Calculations on In3AlGaSbAs4 (No. 8) with BLYP+D3 (remark: doubtful: it includes the strain energy of another functional's geometry) yield an energy of mixing from In3Ga2SbAs4 and In3Al2SbAs4 in the Cm structure of -3.053 meV/atom.